InSc2N3 [Cmcm] by DFT-PBEsol => E_form -1.3 eV/atom
Ni2Fe [I4/mmm] by DFT-PBEsol => E_form 0.0 eV/atom
CrGeO4 [I41md] by hybrid DFT (HSE06) (remark: doubtful: it includes the strain energy of another functional's geometry) => E_form -1.8 eV/atom
In4Au3AgO8 [R-3m] by hybrid DFT (HSE06) => E_form -1.0 eV/atom
CuI2Br [P21/m] by r2SCAN+D3(BJ)-ATM => E_form -0.4 eV/atom
Mn5Te4 [I4/m] by OFR2 (remark: doubtful: it includes the strain energy of another functional's geometry) => E_form -0.1 eV/atom
ordered HgAl1.5Ga0.5Se2 [Cm] by PET-MAD-S 1.6 (machine-learned potential) => E_form -0.6 eV/atom
In8Zn [I4/mmm] by DFT (LDA) (remark: doubtful: it includes the strain energy of another functional's geometry) => E_form 0.0 eV/atom
WCuO4 [P21/c] by DFT (r2SCAN) (remark: not the ground state) => E_form -1.7 eV/atom [observed: WCuO4 (P-1): formation enthalpy = -1.9088 eV/atom (298 K)]
Ti2GeN [P63/mmc] by WC (remark: doubtful: it includes the strain energy of another functional's geometry) => E_form -1.3 eV/atom
ordered Hf0.6Ti0.4Se2 [C2/m] by r2SCAN+D3(BJ)-ATM (remark: doubtful: it includes the strain energy of another functional's geometry) => E_form -1.4 eV/atom
W2V2S5Se3 [P3m1] by rev-vdW-DF2 (remark: doubtful: it includes the strain energy of another functional's geometry) => E_form -0.9 eV/atom
Ti2MoWAg6Al6 [Fmmm] by rMS-RPBEl (remark: doubtful: it includes the strain energy of another functional's geometry) => E_form 0.1 eV/atom
FeCr4 [C2/m] by DFT (LDA) (remark: doubtful: it includes the strain energy of another functional's geometry) => E_form 0.0 eV/atom
AlGaBSb3 [Cm] by SevenNet-0 (machine-learned potential) => E_form 0.1 eV/atom
Zn2SrRb2Se4 [C2/m] by DFT (r2SCAN) => E_form -1.4 eV/atom
SnSbAs2 [R3m] by DFT (r2SCAN) (remark: doubtful: it includes the strain energy of another functional's geometry) => E_form 0.1 eV/atom
Cs6P2Se5S [Cm] by DFT-PBEsol => E_form -0.9 eV/atom
RhIr2Fe [I4/mmm] by DFT (r2SCAN) => E_form -0.1 eV/atom
Al4PAsBiSb [Pm] by DFT (r2SCAN) => E_form -0.3 eV/atom
HgTl2Se2 [Pbam] by DFT-PBEsol => E_form -0.2 eV/atom
CoPd2PtSe6 [R-3] by DFT-PBEsol => E_form -0.3 eV/atom
RuBaP [P4/nmm] by hybrid DFT (HSE06) (remark: doubtful: it includes the strain energy of another functional's geometry) => E_form -1.0 eV/atom
NiMnS4 [C2/m], two-dimensional crystal, 1 layer by MS-PBEl (remark: doubtful: it includes the strain energy of another functional's geometry) => E_form -0.4 eV/atom